crystal  space group  case  theory  remark  mean transverse normal strain [%]
InGaN<sub>2</sub>  P-4m2  under uniaxial strain of +1.5% in the [001] direction  GGA-PBEsol  -  -0.560
BaS  P63/mmc  +1.6% uniaxial strain along [1-100]  GGA-PBEsol  -  -0.452
MgZnO<sub>2</sub>  R-3m  under uniaxial strain of +4.5% in the [0001] direction  GGA-PBE  -  -0.873
corundum-type In2O3  R-3c  -1.5% uniaxial strain along [0001]  GGA-PBEsol  -  0.401
wurtzite lithium bromide  -  under uniaxial strain of -3% in the [1-100] direction  GGA-PBEsol  -  1.138
SnSi<sub>4</sub>C<sub>5</sub>  P3m1  under uniaxial strain of -2% in the [0001] direction  GGA-PBEsol  -  0.262
W2Mo2Se3Te5  P3m1  -1% uniaxial strain along [0001]  rev-vdW-DF2  -  0.075
Ga<sub>5</sub>N<sub>2</sub>P<sub>2</sub>As  R3m  under uniaxial strain of +2% in the [0001] direction  GGA-PBE  -  -0.414
Cr<sub>2</sub>Fe<sub>2</sub>C  P4/mmm  under uniaxial strain of +2% in the [001] direction  GGA-PBE  doubtful  -0.264
alpha-quartz silicon dioxide  P3<sub>2</sub>21  under uniaxial strain of -1.2% in the [0001] direction  GGA-PBEsol  -  0.172
tetragonal strontium zirconium oxide  I4/mcm  under uniaxial strain of -3% in the [110] direction  GGA-PBE  -  0.575
RhCuAl<sub>4</sub>  I422  under uniaxial strain of +2% in the [001] direction  GGA-PBEsol  -  -0.535
Ti<sub>2</sub>ZrCN<sub>2</sub>  P3m1  under uniaxial strain of -1% in the [1-100] direction  r²SCAN  -  0.225
La<sub>2</sub>CuAl  P4/mmm  under uniaxial strain of -1% in the [001] direction  GGA-PBE  -  0.378
CSi<sub>3</sub>  P3m1  under uniaxial strain of +2.4% in the [0001] direction  GGA-PBEsol  -  -1.145
Li<sub>2</sub>Co<sub>3</sub>NbO<sub>8</sub>  R-3m  under uniaxial strain of -1% in the [1-100] direction  GGA-PBE  -  0.296